DFT results

Task: estimate the SCAN+rVV10 result for the (010) surface of Ga5AlP4As2 (Cm) (17.5 Å film).
Answer: ionization potential 5.46 eV

Task: estimate the r2SCAN+rVV10 result for the (110) facet of ordered Hg0.5Zn0.5Te (No. 122) (thickness t = 6.7 Å).
Answer: ionization potential 5.28 eV

Q: What does HISS give for the (11-20) surface of CsRbZn2P2 (P-3m1) (6.1 Å film)?
A: The ionization potential is 3.98 eV.

Q: What does HSE12s give for the (010) surface of In2B2PAs3 (Cm) (5.6 Å film)?
A: The ionization potential is 5.23 eV.

Q: What does r²SCAN give for the (110) surface of Sr4PbS5 (I4/m) (20.0 Å film)?
A: The ionization potential is 4.03 eV.

Q: What does PBEsol give for the (010) facet of ordered PbS0.2Se0.6Te0.2 (No. 8) (thickness t = 6.5 Å)?
A: The ionization potential is 4.53 eV.

Q: What does PBEsol give for the (11-20) facet of BiCdKCl6 (No. 149) (thickness t = 3.5 Å)?
A: The ionization potential is 6.99 eV.

Task: estimate the LAK result for a two-dimensional crystal of ordered W0.5Mo0.5O3 (No. 6) (2 ML) (remark: doubtful).
Answer: ionization potential 9.22 eV